LaCuS2 (P21/c, monoclinic), [010] axis strained by +2%, remaining dimensions unchanged | PBEsol | hole mass (harmonic mean over directions): 0.456 m_e | energy relative to the unstrained cell: 3.539 meV/atom | uniaxial stress, positive in tension: 2.914 GPa